Simulation summary

PET-OMat-S (machine-learned potential) predicts that BeZnSeTe (space group P3m1) (-0.75% biaxial strain in the (0001) plane) has an atomic volume of 23 A^3/atom.